r²SCAN + SOC gives K3Nb2AsSe11 in Cc a spin-orbit-induced spin splitting in the valence band of 30 meV and a spin splitting Δ<sub>CB</sub> of 1 meV.
r²SCAN + SOC predicts that monoclinic Sr<sub>3</sub>Pt<sub>2</sub>O<sub>6</sub> in C2/c has a spin-orbit-induced spin splitting in the valence band of 0.00 meV, a valence-band spin-splitting coefficient α of 0.00 eV Å, a spin splitting Δ<sub>CB</sub> of 0.00 meV and a CB spin-splitting coefficient α of 0.00 eV Å.
r²SCAN + SOC gives beta1-ThK2F6 a spin-orbit-induced spin splitting in the valence band of 29 meV and a spin splitting Δ<sub>CB</sub> of 0.00 meV.
r²SCAN + SOC gives orthorhombic CaTa<sub>2</sub>N<sub>4</sub> in Cmcm a spin-orbit-induced spin splitting in the valence band of 0.00 meV, a valence-band spin-splitting coefficient α of 0.00 eV Å, a spin splitting Δ<sub>CB</sub> of 0.00 meV and a CB spin-splitting coefficient α of 0.00 eV Å.